crystal	symmetry	system	method	remark	result	measured
YCuOSe	P4/nmm, No. 129	-	SevenNet-0 (machine-learned potential)	-	bulk modulus B_0 85 GPa	-
Cu2GeS3	Imm2	Si substituting for S (next to 2 Cu and 2 Ge), 1 in 15	DFT (PBEsol)	-	DOS near E_F (about ±0.4 eV) 0.243 states/eV per atom	-
Sc2Ag3	I4/mmm, No. 139	substitutional copper on the silver site (next to 9 Ag and 5 Sc), substituted fraction x = 1/15	MACE-MPA-0 (machine-learned potential)	-	substitution energy 0.22 eV	-
AsS2	P21	Si substituting for S (site 1 of 8), 1 in 16	PET-OMat-S+D3(BJ) (machine-learned potential)	-	substitution energy 2.05 eV	-
La5InSe4(1 1 0) surface	I4/m, No. 87	13.7-Å-thick slab	DFT (PBEsol)	-	γ_surf 0.81 J/m2	-
Y4Ag2InGa(11-20) surface	R-3m, No. 166	10.2-Å-thick slab	DFT-LDA	doubtful: it includes the strain energy of another functional's geometry	γ_surf 1.21 J/m2	-
Sn2Ge6Se7Te	Pm	neutral Ge vacancy (site 3 of 6), 32-atom cell	HSE06 hybrid DFT	doubtful: the cells may differ in a second way, such as a distortion that only some of them made, so their differences needn't come from the stated change	calculated largest gap near E_F 0.302 eV; calculated electronic gap between occupied and empty levels 0.302 eV	-
ScPdAg	I4mm, No. 107	-	PET-OMat-S (machine-learned potential)	-	softest optical mode frequency at q = 0 (negative if unstable) 114.2 cm⁻¹	-
SrNiO3	Pm-3m, No. 221	substitutional zinc on the nickel site, substituted fraction x = 1/8	MS-PBEl	doubtful: it includes the strain energy of another functional's geometry	substitution energy 0.08 eV	-
NaAlSe2(0 0 1) surface	C2/m, No. 12	11.3-Å-thick slab	TM	-	calculated E_g (direct) 2.953 eV	-
Fe6NiPtB8	C2, No. 5	-	PET-OMat-S (machine-learned potential)	-	atomic volume 8.4 Å^3/atom	-
Li2Cu2TiS4	I-42m	-	r2SCAN meta-GGA	-	a-axis lattice constant 5.502 Å; c-axis lattice parameter 11.27 Å; density 3.088 g/cm³; mean nearest-neighbour distance 2.316 Å; shortest nearest-neighbor distance 2.261 Å	-
In4GaTe3Se2	R-3m	(11-20) surface, 4.2 Å film	r2SCAN meta-GGA	-	DOS near E_F (about ±0.2 eV) 0.139 states/eV per atom	-
Pd7Ag	Fm-3m, No. 225	neutral palladium vacancy (next to 2 Ag and 10 Pd), Ag-rich case, periodic cell with 32 atoms	DFT (PBEsol)	doubtful	formation enthalpy 1.39 eV	-
In4N2PAs	P3m1, No. 156	substitutional germanium on the phosphorus site, substituted fraction x = 1/4	r2SCAN meta-GGA	-	a-axis lattice constant 3.866 Å; c-axis lattice parameter 12.92 Å; average distance from the impurity site to the 4 nearest atoms 2.533 Å; relative variation of the volume per atom 0.315 %	-
ScPd7Ga2	I4/mmm	(100) surface, 8.0 Å film	r2SCAN meta-GGA	-	vacuum work function 4.45 eV	-
Ag9Cu(1 1 0) surface	P4/mmm, No. 123	8.1-Å-thick slab	DFT-LDA	doubtful: it includes the strain energy of another functional's geometry	γ_surf 1.30 J/m2	-
AgGaSTe(0 1 0) surface	Cc, No. 9	4.2-Å-thick slab	HSE06 hybrid DFT	-	ionization energy 6.25 eV	-
rock-salt PbSe	Fm-3m, No. 225	substitutional phosphorus on the lead site, substituted fraction x = 1/16	HSE06 hybrid DFT	-	calculated largest gap near E_F 0.856 eV; calculated electronic gap between occupied and empty levels 0.000 eV	undoped PbSe (Fm-3m): band gap 0.28 eV (direct)
sanguite (KCuCl3)	-	(0 0 1) surface, 8.6-Å-thick slab	HSE06 hybrid DFT	not the ground state	largest atomic spin magnetic moment 0.620 Bohr magnetons	-
Co2B	I4/mmm, No. 139	-	DFT (PBEsol)	-	net magnetization 0.43 Bohr magnetons per atom	Co2B (I4/mcm): saturation moment per atom 0.507 μB (printed per 3d atom)
CoNi3(11-20) surface	P-6m2, No. 187	6.1-Å-thick slab	HSE06 hybrid DFT	-	calculated energy band gap 0.00 eV	-
CdGeN2	Pna21	(010) surface, 13.7 Å film	TASK	-	CBM depth below vacuum 3.69 eV	-
Pt5AlSn	P4/mmm, No. 123	neutral tin-on-platinum antisite defect (12-fold site), simulation box of 28 atoms	r2SCAN+SOC	-	DOS near E_F (about ±0.4 eV) 0.262 states/eV per atom	-
AgMnTiS4	Imma	neutral S-on-Ag antisite, 28-atom cell	DFT (PBEsol)	-	average outward displacement of the defect's nearest neighbors -0.067 Å; maximum host-atom displacement 0.376 Å	-
CrCoPt2	I4/mmm	(100) surface, 5.6 Å film	optPBE-vdW	not the ground state	calculated energy band gap 0.00 eV	-
Ga6PAs4Sb	Cm, No. 8	substitutional lead on the gallium site (site 1 of 6), substituted fraction x = 1/18	HSE06 hybrid DFT	-	calculated largest gap near E_F 0.575 eV; calculated electronic gap between occupied and empty levels 0.000 eV	-
Ti3VGeSi7	P2, No. 3	-	r2SCAN+SOC	-	DOS near E_F (about ±0.4 eV) 0.320 states/eV per atom	-
SnGe4S2Te3(11-20) surface	R3m, No. 160	8.1-Å-thick slab	DFT-LDA	-	CBM depth below vacuum 4.10 eV	-
Zn3CdO8	R-3	-	DFT (PBEsol)	-	polycrystalline longitudinal sound velocity 6.185 km/s; aggregate shear-wave velocity V_S 3.124 km/s; Debye temperature from elastic constants 479.1 K	-
MgPtNiAl	F-43m, No. 216	-	DFT-LDA	doubtful: it includes the strain energy of another functional's geometry	formation energy per atom -0.72 eV/atom	-
L12 Fe3Pt	-	substitutional cadmium on the platinum site, substituted fraction x = 1/8	BEEF-vdW	doubtful: it includes the strain energy of another functional's geometry	substitution energy 1.61 eV	-